DFT results

According to PBE0-D3(BJ)//ωB97X-D3(BJ), dissociative ionization of gaseous SiFClBrI into SiFBrI + Cl⁺ + 2 e⁻ by electron impact (remark: not checked against measurements) has a thermochemical threshold at 0 K of 17.46 eV.
According to r²SCAN-D4//ωB97X-D3(BJ), the gas-phase dissociative ionization e⁻ + CH3C≡CH → C2H⁺ + CH3 + 2 e⁻ (parent molecule: propyne) has a thermochemical threshold at 0 K of 16.53 eV.
According to CCSD(T)//ωB97X-D3(BJ), the gas-phase ion-pair formation e⁻ + TiCp(OH) → Ti(OH)⁺ + Cp⁻ + e⁻ (remark: not checked against measurements) has a thermochemical threshold at 0 K of 9.51 eV.
According to CCSD(T)//ωB97X-D3(BJ), the gas-phase dissociative ionization e⁻ + P(vinyl) → P + C2H3⁺ + 2 e⁻ (remark: not checked against measurements) has a thermochemical threshold at 0 K of 12.16 eV.
According to ωB97M-V//ωB97X-D3(BJ), the reaction RuCl(OH)(g) + e⁻ → RuCl(g) + OH⁺(g) + 2e⁻ (remark: not checked against measurements) has a thermochemical threshold at 0 K of 16.60 eV.
At the ωB97M-V//ωB97X-D3(BJ) level, the gas-phase ion-pair formation e⁻ + TaF5(py) → TaF5⁻ + pyridine⁺ + e⁻ (py: pyridine) (remark: not checked against measurements) shows a thermochemical threshold at 0 K of 9.40 eV.
At the PBE0-D3(BJ)//ωB97X-D3(BJ) level, the dissociative (e, 2e) ionisation of an isolated Mo(allyl) molecule into a singly charged molybdenum cation and neutral allyl (remark: not checked against measurements) shows a thermochemical threshold at 0 K of 8.91 eV.
At the r²SCAN-D4//ωB97X-D3(BJ) level, the gas-phase dissociative ionization e⁻ + Si(CH2SiMe3)Cl3 → Si(CH2SiMe3)Cl2⁺ + Cl + 2 e⁻ (remark: not checked against measurements) shows a thermochemical threshold at 0 K of 11.41 eV.
According to ωB97M-V//ωB97X-D3(BJ), the MgCl⁺ + SH⁻ channel in the electron-impact ion-pair dissociation of gas-phase MgCl(SH) (remark: not checked against measurements) has a thermochemical threshold at 0 K of 8.96 eV.
According to ωB97M-V//ωB97X-D3(BJ), the gas-phase dissociative ionization e⁻ + Ti(NMe2)4 → Ti(NMe2)3⁺ + NMe2 + 2 e⁻ (remark: not checked against measurements) has a thermochemical threshold at 0 K of 9.01 eV.
According to r²SCAN-D4//ωB97X-D3(BJ), the gas-phase dissociative electron attachment e⁻ + BMe(OtBu) → B(OtBu) + CH3⁻ (remark: not checked against measurements) has a thermochemical threshold at 0 K of 2.63 eV.
According to PBE0-D3(BJ)//ωB97X-D3(BJ), the gas-phase ion-pair formation e⁻ + i-C3F7CN → i-C3F7⁺ + CN⁻ + e⁻ (parent molecule: heptafluoroisobutyronitrile) (remark: not checked against measurements) has a thermochemical threshold at 0 K of 10.83 eV.